{"formula": "Nb3V5", "sg": "Cmmm", "xc": "HSE06", "computed bandgap [eV]": 0.00}
{"formula": "V2W2CN3", "sg": "Fmm2", "case": "neutral W vacancy, 24-atom cell", "xc": "r2SCAN", "mean density of states in a window of roughly ±0.4 eV centred on E_F [states/eV per atom]": 0.231, "spin polarisation of the electronic states near the Fermi level [%]": 23.79, "net spin magnetization integrated over the cell [μ_B]": 2.617, "maximum site-projected spin moment [μ_B]": 0.855}
{"formula": "Mn6Co5Ge", "sg": "Cmmm", "xc": "PBEsol", "mean density of states in a window of roughly ±0.4 eV centred on E_F [states/eV per atom]": 0.726, "spin polarisation of the electronic states near the Fermi level [%]": 55.35, "modulus of rigidity (Hill average) [GPa]": 105.5, "Hill Young's modulus E_H [GPa]": 270.1, "maximum site-projected spin moment [μ_B]": 2.861, "Poisson's ratio (Hill)": 0.280}
{"formula": "Sr8Pt4Cu12PbAs15", "sg": "I-4m2", "xc": "r2SCAN", "mean density of states in a window of roughly ±0.4 eV centred on E_F [states/eV per atom]": 0.365}
{"formula": "La2S3 (dilanthanum trisulfide)", "sg": "C2/m", "case": "(010) facet, 12.6 Å film", "xc": "r2SCAN+SOC", "remark": "doubtful: it includes the strain energy of another functional's geometry", "specific surface energy [J/m²]": 0.44}
{"formula": "Nb (columbium)", "sg": "Cccm", "case": "(001) facet, 14.4 Å film", "experiment": "Nb (Im-3m): mean surface energy 2.1 J/m² (high temperature, near melting point)", "xc": "PBEsol", "specific surface energy [J/m²]": 2.03}
{"formula": "Y2PtTe", "case": "(11-20) film, about 10 Å thick (on the ordered crystal's own axes), with Pd for the outermost Pt", "xc": "PBEsol", "mean NN distance [Å]": 2.816, "out-of-plane distance between the outermost atoms [Å]": 8.623, "first-neighbor distance from a substitutional site to the film's host atoms [Å]": 2.787}
{"formula": "YRhAuAg", "sg": "Pmmm", "xc": "HSEsol", "remark": "doubtful", "mean density of states in a window of roughly ±0.4 eV centred on E_F [states/eV per atom]": 0.148}
{"formula": "Ga2Al5As4Sb3", "sg": "R3m", "case": "neutral Sb vacancy (site 3 of 3), 42-atom cell", "xc": "r2SCAN", "average displacement of first-nearest-neighbor atoms away from the defect site [Å]": -0.272, "largest displacement of a host atom [Å]": 0.521}
{"formula": "SrCaMgAsSb", "sg": "Cmc21", "xc": "HSE06", "formation energy from the elements [eV per atom]": -1.14}
{"formula": "MoPt4", "sg": "I4/mmm", "case": "Ag substitutional on Pt (next to 12 Pt), 5% Ag", "xc": "HSE06", "mean density of states in a window of roughly ±0.4 eV centred on E_F [states/eV per atom]": 0.669}
{"formula": "(100)-oriented CoSb2-type rhodium diphosphide surface", "case": "15.8 Å film", "experiment": "bulk RhP2 (P21/c): optical gap 1.0 eV (300 K, direct, approximate)", "xc": "r2SCAN", "remark": "doubtful: the gap is so narrow that the bands may be crossed or inverted", "computed bandgap [eV]": 0.14}